{"compound": "intermetallic Hf3CoRu2", "space_group": "P4/mmm, #123", "method": "DFT-r2SCAN", "bulk modulus [GPa]": 186}